Calculated properties

| formula | system | method | d(Al–F) for the bond formed by the reaction [Å] | Mayer bond order of the Al–F bond formed in the reaction |
|---|---|---|---|---|
| the transition state of the gas-phase ligand exchange Ir(CH3)F5 + Al(CH3)3 → Ir(CH3)2F4 + Al(CH3)2F | quartet path, step 2 of 2 | ωB97X-D3(BJ) | 1.73 | 0.81 |
| the reactant complex of the gas-phase ligand exchange Rh(CH3)F5 + Al(CH3)3 → Rh(CH3)2F4 + Al(CH3)2F | quartet | ωB97X-D3(BJ) | 1.78 | 0.65 |